HSE06 predicts that a neutral Se vacancy in a sheet of PtPdTe3Se (24-atom cell) (remark: doubtful) has a work function of 5.55 eV. LDA gives Sc_Hf in Al₅HfNi [P4/mmm] (1 out of 4) an electronic DOS in a window of about ±0.4 eV centered on the Fermi energy of 0.368 states/eV per atom. vdW-DF-cx predicts that the (010) face of NiO₄W [P2₁/c] (9.3 Å thin film) has an E_vac − E_VBM of 6.65 eV. PBE0@PBE gives Bi_Sb⁰ in a sheet of BiSbTe₃ (periodic cell with 20 atoms) an E_vac − E_VBM of 5.78 eV. PBEsol gives Cd substituting for Ni in FePt2Ni [P4/mmm] (1 in 8) a substitutional energy of 0.54 eV. HSE06 gives the (100) face of CuGe₂LaRh [I-4m2] (4.2 Å thin film) a work function of 3.70 eV. PBEsol gives Br₂CsLi [Immm] a mean atomic volume of 33.0 A^3/atom. PBEsol predicts that Cs₂STe₂Zn₂ [C2/m] has a heat of formation of -0.83 eV/atom. r2SCAN gives PbRb₂Se₄Sn₂ [C2/m] a direction-averaged hole mass mh (harmonic mean) of 0.585 m_e. HISS predicts that Al_Ge (site 2 of 7) in Ge₇Si₆Sn₃ [Cm] (1 out of 14) has an electronic DOS in a window of about ±0.4 eV centered on the Fermi energy of 0.077 states/eV per atom. TM predicts that the (11-20) face of C₂GeSnTi₄ [P-6m2] (7.8 Å thin film) has an electronic DOS in a window of about ±0.2 eV centered on the Fermi energy of 0.547 states/eV per atom. PBEsol predicts that C_N (5-fold site) in Ca₂N₃Nb [Cmc2₁] (C doping level: 5.56%) has a net μ_spin per cell of 1 Bohr magnetons and a maximum local spin moment of 0.420 Bohr magnetons. r2SCAN gives Rb2In3 [I4/mmm] a heat of formation of -0.28 eV/atom. PBEsol gives NV₈ [P4₂/mnm] a mean atomic volume of 12.1 A^3/atom. r2SCAN gives the (100) face of Br₂Cl₄Rb₂Ti [I4/mmm] (3.6 Å thin film) an electron affinity (EA) of 4.65 eV. r2SCAN+D3(BJ) gives TaTe₈V₃ [R-3m] a unit-cell parameter a of 7.378 Å, a unit cell dimension c of 20.62 Å, a ρ of 6.943 g/cm3, a mean nearest-neighbour (NN) spacing of 2.732 Å and an avg. interlayer spacing of 6.873 Å. TM gives the (11-20) face of AgCo₂Cu [R3m] (7.8 Å thin film) an electronic DOS in a window of about ±0.2 eV centered on the Fermi energy of 0.685 states/eV per atom, a spin polarization around the Fermi energy of -47.21 % and a maximum local spin moment of 1.950 Bohr magnetons. When bulk CeO2 (Fm-3m) is measured, the band gap is 3.2 eV (approximate value). HSE06 gives the (110) face of ceria (CeO₂) [Fm-3m] (9.5 Å thin film) a calculated band gap of 3.17 eV. PBEsol gives 211 MAX phase AlCTi₂ an electronic DOS in a window of about ±0.4 eV centered on the Fermi energy of 0.395 states/eV per atom. HSEsol gives the (110) face of Pb₃Se₂Te [P2/m] (7.6 Å thin film) an E_vac − E_VBM of 5.25 eV. SG4 gives a (110) film of AlAuTa₂ (~8 Å thick, outermost Al replaced by Sn) an electronic DOS in a window of about ±0.2 eV centered on the Fermi energy of 0.577 states/eV per atom. HSE06 predicts that GeMo₅Nb₆ [C2/m] has an electronic DOS in a window of about ±0.4 eV centered on the Fermi energy of 0.482 states/eV per atom. PET-OMat-S (machine-learned potential) gives Co substituting for Ga in AgGaTe2 [I-42d] (1 in 8) a substitutional energy of 1.46 eV. PBEsol predicts that the (10-10) surface of Sr6AlSb2 [P-62m] (7.5 Å film) has an electronic DOS in a window of about ±0.2 eV centered on the Fermi energy of 0.559 states/eV per atom.